DFT results

monoclinic Sr2YTaO6 (space group P21/c), Y antisite on the Sr site (Y_Sr)
functional: r2SCAN with HSE06 band edges
remark: further charges may be stable
unpaired electrons (charge +1): 0.00
unpaired electrons (charge 0): 1

2H-MoTe2, interstitial Mo (Mo_i)
functional: r2SCAN+rVV10 with HSE06 band edges
unpaired electrons (charge +2): 0.00
unpaired electrons (charge +1): 1
unpaired electrons (charge 0): 0.00
unpaired electrons (charge -1): 1

monoclinic In3AlN4 (space group Cm), N antisite on the In site (N_In), site at 0 0 0, multiplicity 2, Wyckoff letter a
functional: r2SCAN with HSE06 band edges
remark: further charges may be stable
unpaired electrons (charge +2): 0.00
unpaired electrons (charge +1): 1

monoclinic Zn3SeS2 (space group Cc), S antisite on the Zn site (S_Zn), site at 0.02 0.41 0.01, multiplicity 4, Wyckoff letter a
functional: r2SCAN with HSE06 band edges
unpaired electrons (charge +2): 0.00
unpaired electrons (charge +1): 1
unpaired electrons (charge 0): 0.00
unpaired electrons (charge -1): 1
unpaired electrons (charge -2): 0.00

wurtzite InP (space group P63mc), substitutional Si on the P site (Si_P)
functional: r2SCAN+rVV10 with HSE06 band edges
unpaired electrons (charge 0): 1
unpaired electrons (charge -1): 0.00

tetragonal ZnGa2SiAs4 (space group I-42m), missing Si atom (v_Si)
functional: r2SCAN with HSE06 band edges
unpaired electrons (charge +2): 0.00
unpaired electrons (charge 0): 0.00
unpaired electrons (charge -2): 2
unpaired electrons (charge -3): 1
unpaired electrons (charge -4): 0.00

monoclinic SbO2F (space group Cc), substitutional N on the O site (N_O), site at 0.24 0.38 0.26, multiplicity 4, Wyckoff letter a
functional: r2SCAN with HSE06 band edges
unpaired electrons (charge +3): 0.00
unpaired electrons (charge +2): 1
unpaired electrons (charge +1): 0.00
unpaired electrons (charge 0): 1
unpaired electrons (charge -1): 0.00

monoclinic C14H14Cl2N4Zn (space group P21), missing H atom (v_H), site at 0.35 0.9 0.86, multiplicity 2, Wyckoff letter a
functional: r2SCAN+rVV10 with HSE06 band edges
remark: further charges may be stable
unpaired electrons (charge +1): 0.00
unpaired electrons (charge 0): 1
unpaired electrons (charge -1): 0.00